DFT results

compound, symmetry, system, functional, remark, result
bixbyite In2O3, Ia-3, "interstitial F, charge 0, spin 1/2, about C1 symmetry, nucleus: In with 6 O at 2.10 to 2.23 Å, 2.11 Å from the atom with the most spin", r2SCAN on HSE06 geometries, -, quadrupole coupling eQVzz/h of ¹¹⁵In 137 MHz; net spin on the atom (in its Voronoi cell) -0.005 electrons
IGZO (InGaZnO₄), "P2/m, monoclinic", "fluorine-lithium pair (F_O–Li_Zn), Ga and Zn ordered in rows, charge +1, spin 1/2, on the O site with 3 In and 1 Zn at a mean 2.12 Å, about Cs symmetry, nucleus: In with 6 O at 2.14 to 2.24 Å, 4.58 Å from the atom with the most spin, mean of 2 alike", r2SCAN on HSE06 geometries, "the sign means little, as η is near 1", quadrupole coupling eQVzz/h of ¹¹⁵In 156 MHz